Simulation summary

## MnP-type NiSi(010) roughened by 0.25 monolayer of its own atoms on random lattice sites, mean of 2 samples, 114 Å² surface cell
r2SCAN results
remark: not checked against measurements
k∥-conserving fraction of electron reflection: 0.39
fraction of electrons reflected into a different band: 0.63

## Al-terminated θ-CuAl2(110) with a flat, clean surface, cut with its top layer 1.35 Å above the next (Al) layer, termination variant 1, 163 Å² surface cell
r2SCAN results
remark: not checked against measurements
k∥-conserving fraction of electron reflection: 1
fraction of electrons reflected into a different band: 0.16